1. tetragonal Sr2Pd3AuAs4 (space group P-4m2), recoil-free γ-ray resonance absorption by gold-197: r2SCAN meta-GGA Au quadrupole splitting 0.00 mm/s
2. orthorhombic NbV2Ir (space group Ama2), recoil-free γ-ray resonance absorption by iridium-193: r2SCAN meta-GGA Ir quadrupole splitting -0.21 mm/s, Vzz(Ir) -1.35 ×10²¹ V/m², quadrupole asymmetry parameter for iridium 0.03
3. IrPtZn5 (space group P4/mmm), 193Ir Mössbauer spectrum: r2SCAN meta-GGA Ir quadrupole splitting 0.16 mm/s
4. hexagonal TiAuSn (space group P63mc), recoil-free γ-ray resonance absorption by gold-197: r2SCAN meta-GGA Au quadrupole splitting 0.64 mm/s, Vzz(Au) 6.01 ×10²¹ V/m², quadrupole asymmetry parameter for gold 0.25
5. tetragonal CaPdAuSi2 (space group I-4m2), recoil-free γ-ray resonance absorption by gold-197: r2SCAN meta-GGA Au quadrupole splitting 0.17 mm/s, Vzz(Au) 1.64 ×10²¹ V/m², quadrupole asymmetry parameter for gold 0.00
6. orthorhombic Ca2Au2In (space group Immm), recoil-free γ-ray resonance absorption by gold-197: r2SCAN meta-GGA Au quadrupole splitting 2.72 mm/s, Vzz(Au) 25.0 ×10²¹ V/m², quadrupole asymmetry parameter for gold 0.38
7. In7IrVO8 (space group F-43m), 193Ir Mössbauer spectrum: r2SCAN meta-GGA Ir quadrupole splitting 0.49 mm/s, Vzz(Ir) 3.17 ×10²¹ V/m², quadrupole asymmetry parameter for iridium 0.01
8. orthorhombic Hf2ZrPtAu2Al3 (space group Amm2), recoil-free γ-ray resonance absorption by gold-197: r2SCAN meta-GGA Au quadrupole splitting -1.72 mm/s, Vzz(Au) -16.2 ×10²¹ V/m², quadrupole asymmetry parameter for gold 0.12
9. monoclinic BaAgAuGeS4 (space group C2), recoil-free γ-ray resonance absorption by gold-197: r²SCAN+rVV10 Au quadrupole splitting -4.40 mm/s, Vzz(Au) -41.4 ×10²¹ V/m², quadrupole asymmetry parameter for gold 0.13
10. orthorhombic Cu2AuSi (space group Pnma), recoil-free γ-ray resonance absorption by gold-197: r2SCAN meta-GGA Au quadrupole splitting -1.72 mm/s, Vzz(Au) -15.3 ×10²¹ V/m², quadrupole asymmetry parameter for gold 0.60
11. monoclinic Sr6IrIn2 (space group P21/c), recoil-free γ-ray resonance absorption by iridium-193: r2SCAN meta-GGA Ir quadrupole splitting 0.90 mm/s, Vzz(Ir) 5.40 ×10²¹ V/m², quadrupole asymmetry parameter for iridium 0.69
12. hexagonal Rb2K3AuP2 (space group P63/mmc), recoil-free γ-ray resonance absorption by gold-197: r²SCAN+rVV10 Au quadrupole splitting -6.69 mm/s, Vzz(Au) -63.1 ×10²¹ V/m², quadrupole asymmetry parameter for gold 0.00
13. Y4AuTe2S (space group P2/m), 197Au Mössbauer spectrum: r²SCAN+rVV10 Au quadrupole splitting -3.34 mm/s, Vzz(Au) -29.0 ×10²¹ V/m², quadrupole asymmetry parameter for gold 0.73
14. Cs4AgAuF (space group P21/m), 197Au Mössbauer spectrum: r2SCAN meta-GGA Au quadrupole splitting -0.43 mm/s, Vzz(Au) -3.80 ×10²¹ V/m², quadrupole asymmetry parameter for gold 0.68
15. tetragonal Ir3AuZn4 (space group I4/mmm), recoil-free γ-ray resonance absorption by gold-197: r2SCAN meta-GGA Au quadrupole splitting -0.01 mm/s, Vzz(Au) -0.097 ×10²¹ V/m², quadrupole asymmetry parameter for gold 0.00
16. tetragonal SrCoIrGe2 (space group I-4m2), recoil-free γ-ray resonance absorption by iridium-193: r2SCAN meta-GGA Ir quadrupole splitting 0.45 mm/s, Vzz(Ir) 2.86 ×10²¹ V/m², quadrupole asymmetry parameter for iridium 0.30
17. hexagonal La3RhIrPdSn3 (space group P-6), recoil-free γ-ray resonance absorption by iridium-193: r2SCAN meta-GGA Ir quadrupole splitting 7.26 mm/s, Vzz(Ir) 47.1 ×10²¹ V/m², quadrupole asymmetry parameter for iridium 0.00
18. tetragonal Sc2AuAl (space group P4/mmm), recoil-free γ-ray resonance absorption by gold-197: r2SCAN meta-GGA Au quadrupole splitting -0.08 mm/s, Vzz(Au) -0.76 ×10²¹ V/m², quadrupole asymmetry parameter for gold 0.00
19. CsK4AuAs2 (space group P63/mmc), 197Au Mössbauer spectrum: r²SCAN+rVV10 Au quadrupole splitting -6.28 mm/s, Vzz(Au) -59.2 ×10²¹ V/m², quadrupole asymmetry parameter for gold 0.00
20. monoclinic CuAuTeSe3 (space group P21/m), recoil-free γ-ray resonance absorption by gold-197: r2SCAN meta-GGA Au quadrupole splitting 2.43 mm/s, Vzz(Au) 22.9 ×10²¹ V/m², quadrupole asymmetry parameter for gold 0.11
21. AuZnSb2 (space group Cm), 197Au Mössbauer spectrum: r2SCAN meta-GGA Au quadrupole splitting -2.30 mm/s, Vzz(Au) -21.7 ×10²¹ V/m², quadrupole asymmetry parameter for gold 0.01
22. monoclinic YPd8Au2 (space group C2/m), recoil-free γ-ray resonance absorption by gold-197: r2SCAN meta-GGA Au quadrupole splitting -0.12 mm/s, Vzz(Au) -1.09 ×10²¹ V/m², quadrupole asymmetry parameter for gold 0.58
23. orthorhombic TaRhIrPd (space group Pmmm), recoil-free γ-ray resonance absorption by iridium-193: r2SCAN meta-GGA Ir quadrupole splitting 1.37 mm/s, Vzz(Ir) 8.00 ×10²¹ V/m², quadrupole asymmetry parameter for iridium 0.84
24. orthorhombic TaRuRhIr (space group Pmmm), recoil-free γ-ray resonance absorption by iridium-193: r2SCAN meta-GGA Ir quadrupole splitting -0.42 mm/s, Vzz(Ir) -2.65 ×10²¹ V/m², quadrupole asymmetry parameter for iridium 0.44